DFT results

Crystal, Space group, Case, Method, Result, lab value
Co1 Cr1 O4 Sc1, Imma, -, DFT (r2SCAN), bulk modulus 178 GPa, -
C3 Ce2 Ta2, C2/m, -, DFT-PBEsol, energy of formation -0.5 eV per atom, -
Ir1 O6 Pb2, P4_2/mnm, -, DFT (r2SCAN), volume 13 Å³ per atom, -
Ca3 O5 Si1, P4/nmm, -, DFT (r2SCAN), energy of formation -3.3 eV per atom, "Ca3 O5 Si1 (phase not stated): formation enthalpy = -2929.2 kJ/mol (single crystal, 298 K)"
Hf1 Lu3 O12 V4, P2_1/m, species: O2, DFT (r2SCAN), energy to give off O2 8.57 eV per molecule; mass that the first step gives off as O2 1.5 %, -
Cu1 Ge1 Li1 Mg1 S4, I-4, -, "the study of doping limits (r2SCAN, against HSE06's band edges)", p-type doping limit above the valence-band top 0.74 eV; n-type doping limit below the conduction-band bottom 1.23 eV; lower doping limit 0.74 eV, -
As1 La3 Te3, R3c, -, hybrid DFT (HSE06), calculated band gap 1.3 eV, -
Sb1 Sc3 Te2, Immm, -, r2SCAN+rVV10, density 5.62 g/cm³; energy above competing phases 42 meV/atom; cohesive energy 4.68 eV/atom; states at Fermi level 0.62 per eV per atom, -